First-principles data

compound & space group & case & method & remark & result \\
\hline
cubic ScHfPd$_2$ & Fm$\bar{3}$m & neutral Pd vacancy, μ_Pd at the Pd-rich limit & r2SCAN & - & defect formation enthalpy ΔH$_f$ 2.29 eV \\
monoclinic Cs$_2$CaCl$_4$ & P2$_1$/c & nonmagnetic calculation & r2SCAN & - & cell volume per atom 38.2 A^3/atom \\
trigonal NaCu$_6$Rh$_9$O$_{18}$ & P31m & compare: mixture & PBEsol & - & PBEsol equilibrium volume 12.09 A^3/atom; energy of formation ΔE$_f$ (GGA-PBEsol) -0.736 eV/atom; largest atomic magnetic moment calculated with the PBEsol functional 0.12 μ_B \\
triclinic MoB$_2$O$_6$ & P$\bar{1}$ & - & r2SCAN & - & calculated smallest direct band-gap energy E$_g$,dir 2.62 eV \\
tetragonal VPt$_8$ & I4/mmm & - & PBEsol & - & compression modulus 287 GPa \\
orthorhombic Nb$_6$AgBi & Cmcm & (0 1 0) surface & r2SCAN & on (010), O next to Ag and Bi, H to Ag and Nb & H$_2$O dissociated-state energy with the fragments next to each other (r2SCAN meta-GGA) 1.26 eV \\
Ta8Ni33Te8 & P4mm & - & r2SCAN & - & enthalpy of formation -0.28 eV/atom \\
BaYPt4 & F-43m & - & r2SCAN & - & compression modulus 142 GPa \\